Calculated properties

Zr6GaN in No. 148
functional: HSE06 hybrid DFT
computed band gap: 0.0 eV

La2YAg3O6 in No. 12
functional: BLYP
mean electron effective mass: 0.68 m_e

HfTa3 in No. 225
functional: DFT (PBEsol)
density of states within about 0.2 eV of the Fermi level: 1.543 states/eV per atom
mean Fermi velocity: 4.778 10⁵ m/s

half-Heusler TiNiGe
functional: HSE06 hybrid DFT
lattice constant a: 5.604 Å
density: 6.763 g/cm³
mean distance to the nearest neighbour: 2.427 Å
shortest distance from Ni to its first shell of neighbours: 2.427 Å
longest distance from Ni to its first shell of neighbours: 2.427 Å
measured: TiNiGe (NiTiSi type, Pnma): density 7.11 g/cm³ (293 K, X-ray density, X-ray diffraction)

MnFe2Si3 in No. 65, lattice fixed to that of MnFe2Ge3
functional: HSE06 hybrid DFT
remark: doubtful
bulk modulus: 57 GPa

KAuSe in P4/nmm
functional: MACE-MPA-0 (machine-learned potential)
formation energy: -0.5 eV/atom

C20H14F4O4 in No. 2, at 2 gigapascals
functional: PBEsol+D3(BJ)
computed smallest direct gap: 2.325 eV

KHgTlCl6 in No. 149
functional: PET-OMAD-S (machine-learned potential)
elastic constant C44: 4.72 GPa
Poisson's ratio (Hill average): 0.399
longitudinal speed of sound in a polycrystal: 2.139 km/s
transverse speed of sound in a polycrystal: 0.878 km/s
elastic Debye temperature: 94.95 K

HfMo6P4 in P-6m2, at 3 GPa
functional: HSE06 hybrid DFT
volume: 14 Å³/atom

C8H6N2O2S4 in No. 2
functional: HSE06+D3(BJ)
computed band gap: 1.9 eV

VWMoMn in No. 131, -0.5% uniaxial strain parallel to [001]
functional: r2SCAN meta-GGA
volume: 14 Å³/atom

Ga6NP4As in No. 156
functional: SevenNet-l3i5 (machine-learned potential)
formation energy: -0.3 eV/atom

EuAgSF in P4/nmm
functional: DFT (PBEsol)
spin polarisation near the Fermi level: 97.83 %
largest spin moment on one atom: 6.563 μB

IrCu7 in No. 187
functional: r2SCAN meta-GGA
volume: 13 Å³/atom

HfTa2N in No. 129
functional: DFT (PBEsol)
formation energy: -0.9 eV/atom

LaNiNb2O7Cl in No. 123
functional: DFT (PBEsol)
density of states within about 0.4 eV of the Fermi level: 0.269 states/eV per atom
spin polarisation near the Fermi level: -34.51 %
largest spin moment on one atom: 0.473 μB

MnGe4Te5 in No. 79
functional: HISS
remark: not the ground state
net magnetic moment: 0.5 μB/atom

PdNi5B2 in Immm
functional: HSE06 hybrid DFT
volume: 10 Å³/atom

PtAgF6 in No. 148
functional: DFT (PBEsol)
volume: 14 Å³/atom

RbTlZn2Bi2 in No. 164
functional: PET-OMat-S (machine-learned potential)
shear modulus (Hill average): 12.66 GPa
Young's modulus (Hill average): 31.66 GPa
elastic constant C11: 54.92 GPa
elastic constant C12: 21.72 GPa
elastic constant C13: 9.90 GPa
elastic constant C33: 21.86 GPa

WMo2Se4Te2 in No. 156
functional: HSE06+D3
mean electron effective mass: 0.59 m_e

Co2In in P63/mmc
functional: PET-OMat-S (machine-learned potential)
volume: 14 Å³/atom

InHfTi2N4 in No. 10
functional: r2SCAN meta-GGA
density of states within about 0.2 eV of the Fermi level: 0.467 states/eV per atom

Y3CuSe6 in No. 2, +3% uniaxial strain parallel to [001]
functional: r2SCAN meta-GGA
lattice constant a: 4.252 Å
lattice constant b: 6.886 Å
lattice constant c: 9.025 Å
density: 5.224 g/cm³
mean distance to the nearest neighbour: 2.625 Å
shortest distance from Y to its first shell of neighbours: 2.829 Å

C8H32B6CrO2 in No. 14, at 3 gigapascals
functional: DD-PBE0
remark: not the ground state; doubtful: the run may have ended in a false, metastable or unconverged electronic or spin state
largest spin moment on one atom: 1.970 μB

CaCrRh2 in No. 123, at 6 gigapascals
functional: r2SCAN meta-GGA
volume: 16 Å³/atom

Li4Si2S5O in No. 8
functional: r2SCAN meta-GGA
remark: doubtful
mean electron effective mass: 0.69 m_e

Au2TlInS4 in No. 17
functional: DFT-LDA
density of states within about 0.4 eV of the Fermi level: 0.218 states/eV per atom

Hf2TiPd2Ni2Sb4 in Pm
functional: r2SCAN-L
density of states within about 0.4 eV of the Fermi level: 0.395 states/eV per atom

Sc4Mn2Fe2Si3Ge in No. 6, biaxially strained by +1.5% in the (010) plane
functional: r2SCAN meta-GGA
density of states within about 0.4 eV of the Fermi level: 0.637 states/eV per atom
spin polarisation near the Fermi level: -18.92 %
largest spin moment on one atom: 3.576 μB
energy relative to the unstrained cell: 3.347 meV/atom
mean in-plane stress, positive in tension: 2.147 GPa

AuS in No. 14
functional: DFT (PBEsol)
bulk modulus: 51 GPa

YMnC2 in No. 63, spin-parallel state
functional: HSE06 hybrid DFT
computed band gap: 0.0 eV